First-principles data

| compound | case | method | remark | mean cation–O bond length for 3-coordinate O at the surface [Å] | average Bader charge of 3-fold coordinated surface O [e] | mean cation–O bond length for 4-coordinate O at the surface [Å] | average Bader charge of 4-fold coordinated surface O [e] |
|---|---|---|---|---|---|---|---|
| m-Hf0.5Zr0.5O2 (111) slab in vacuum (P21/c, 5 cation layers) | layer-by-layer Hf/Zr alternation, 4 O per surface exchanged for F (2 F per O) in a 49 Å² cell | r²SCAN+rVV10 | not checked against measurements | 2.06 | -1.27 | 2.22 | -1.35 |